At the PET-MAD (a learned potential) level, a Σ27(115) iridium grain boundary with interstitially co-segregated phosphorus (position 1) and hydrogen (position 2) shows a segregation energy per defect of -1.32 eV, a boundary energy of 0.385 J/m² and an excess volume of 0.666 Å.

At the PET-MAD (a learned potential) level, a 2-fold supercell of the Σ5(310) molybdenum grain boundary with one atom removed from the most crowded site shows a segregation energy per defect of -0.959 eV, a boundary energy of 2.50 J/m² and an excess volume of 0.342 Å.